{"compound": "gaseous TaCl3(OiPr)2⁺", "system": "doublet, cation of: trichlorodiisopropoxotantalum", "method": "ωB97X-D3(BJ)", "net Hirshfeld charge on the Ta atom [e]": 0.77, "minimum Hirshfeld charge on a single Cl atom [e]": -0.09, "most positive chlorine Hirshfeld atomic charge [e]": 0.06, "least positive Hirshfeld charge on one isopropoxo ligand [e]": 0.09, "most positive Hirshfeld charge on one isopropoxo ligand [e]": 0.12, "Ta Hirshfeld spin population": 0.01}